Calculations on Cs$_3$H$_6$RbTl$_2$ [P$\bar{3}$m1, #164] with r2SCAN+rVV10 yield a computed E$_g$ of 1.80 eV.
Calculations on S$_4$SrTlV [P2$_1$/m, #11] with r2SCAN+rVV10 yield an energy above the convex hull of 0.0 meV per atom, a cohesive energy of the solid of 4.38 eV per atom, a density ρ of 4.31 g cm⁻³ and a formation enthalpy with spin-orbit coupling of -1.276 eV per atom.